formula & system & functional & remark & result \\
\hline
alpha-alumina & Si dopant on an Al site adjacent to a Cl dopant on an O site, charge +1, spin 1/2, about C1 symmetry & PBEsol on HSE06 geometries & this charge is never the stable one & total spin-up minus spin-down population of the Al atoms 0.06 electrons; total spin-up minus spin-down population of the Cl atoms 0.11 electrons; total spin-up minus spin-down population of the O atoms 0.36 electrons; total spin-up minus spin-down population of the Si atoms 0.48 electrons \\
wurtzite aluminum nitride & vacancy on the N sublattice adjacent to a Ge dopant on an Al site, charge -3, spin 1/2, about Cs symmetry & DD-PBE0 on HSE06 geometries & - & total spin-up minus spin-down population of the Al atoms 0.28 electrons; total spin-up minus spin-down population of the Ge atoms 0.38 electrons; total spin-up minus spin-down population of the N atoms 0.34 electrons \\